{"formula": "Nb4BCP2", "sg": "P-3m1", "case": "neutral C vacancy, 32-atom cell, from the pure elements", "xc": "PET-OMAD-S (machine-learned potential)", "E_form [eV]": 1.4}
{"formula": "MgZn4S4Se", "sg": "Cm", "case": "neutral S vacancy (site 4 of 4), 30-atom cell, from the pure elements", "xc": "LDA", "remark": "doubtful: it includes the strain energy of another functional's geometry", "E_form [eV]": 4.4}